PBE+D3(BJ) predicts that orthorhombic Ag$_3$CuIn$_8$ (space group #21) (remark: doubtful) has a density of states within about 0.4 eV of the Fermi energy of 0.312 states/eV per atom.